Calculated properties

r2SCAN-D4//ωB97X-D3(BJ) predicts that the silyl-transfer reaction MoOCl₃ + SiH₂Cl₂ → MoO(SiHCl₂)Cl₂ + HCl in the gas phase (remark: not checked against measurements) has a doublet TS enthalpy relative to isolated reactants (T = 298 K) of 98.9 kJ mol⁻¹.

ωB97M-V//ωB97X-D3(BJ) predicts that the gas-phase reaction Mo(N(CH3)2)4 + C6H5OH → Mo(OC6H5)(N(CH3)2)3 + HN(CH3)2 (second reactant: a molecular model of a phenolic hydroxyl; surface modeled: an oxidised carbon mask, or a resist) (remark: not checked against measurements) has an enthalpy of the singlet transition state relative to the separated reactants at 298 K of -16.4 kJ mol⁻¹.

PBE0-D3(BJ)//ωB97X-D3(BJ) predicts that the gas-phase formation of Sn(CH₃)(NH₂)₃ and CH₄ from Sn(CH₃)₂(NH₂)₂ and NH₃ by protonolysis (remark: the same calculation in ωB97M-V missed its lab check on activation energies) has an enthalpy of the singlet transition state relative to the separated reactants at 298 K of 144.9 kJ mol⁻¹.

PW6B95-D3(BJ)//ωB97X-D3(BJ) gives the gas-phase abstraction Sc(acac)3 + OH → Sc(CH3C(O)CHC(CH2)O)(acac)2 + H2O (acac: acetylacetonate) (remark: the same calculation in ωB97M-V missed its lab check on activation energies) a doublet TS enthalpy relative to isolated reactants (T = 298 K) of -22.9 kJ mol⁻¹.